Computed values

## AgGaP2Se6 in P-31c, sheet, 2 layers
SCAN results
ionization potential (IP): 5.65 eV

## (010)-oriented BaSr2Ga2Si2 surface in Immm, orthorhombic, 12.1 Å thick layer
HSE06 results
remark: doubtful: it includes the strain energy of another functional's geometry
surface energy σ: 0.90 J m⁻²

## (11-20)-oriented SrAuBi surface in P-6m2, hexagonal, 14.3 Å thick layer
r2SCAN results
D(E) averaged from about 0.2 eV below to about 0.2 eV above E_F: 0.266 states/eV per atom

## Sr3SnGe2F18 in R32, rhombohedral
BLYP+D3(BJ) results
remark: doubtful: it includes the strain energy of another functional's geometry
heat of formation: -3.09 eV atom⁻¹

## In7N2PAs4 in Imm2, neutral P interstitial, 28-atom cell, from the pure elements
GAM results
remark: doubtful: it includes the strain energy of another functional's geometry
defect formation energy: 1.37 eV

## (11-20)-oriented Zr2B surface in R3m, rhombohedral, 9.5 Å thick layer
r2SCAN results
remark: doubtful: the cells may differ in a second way, such as a distortion that only some of them made, so their differences needn't come from the stated change
D(E) averaged from about 0.2 eV below to about 0.2 eV above E_F: 0.876 states/eV per atom

## TaMo3C4 in Pm-3m, cubic
MS-B86bl results
D(E) averaged from about 0.4 eV below to about 0.4 eV above E_F: 0.536 states/eV per atom

## NaUO4 in R-3m, rhombohedral, neutral uranium-site vacancy, 24-atom supercell
PBEsol results
largest single-site spin moment (m_max): 0.745 μ_B

## La2Sc2Ge2N in I4/mmm, tetragonal
r2SCAN-L results
D(E) averaged from about 0.4 eV below to about 0.4 eV above E_F: 0.638 states/eV per atom

## (110)-oriented SrLaAuGe surface in F-43m, cubic, 10.6 Å thick layer
WC results
D(E) averaged from about 0.2 eV below to about 0.2 eV above E_F: 0.176 states/eV per atom

## Fr3CuAg2Sb2 in C2/m, monoclinic
PBEsol results
volume per atom: 36.2 Å³ per atom

## (110)-oriented NbRu2Fe surface in P4/mmm, tetragonal, 8.8 Å thick layer
mBEEF results
D(E) averaged from about 0.2 eV below to about 0.2 eV above E_F: 0.725 states/eV per atom
spin polarization near E_F: -9.76 %
largest single-site spin moment (m_max): 3.339 μ_B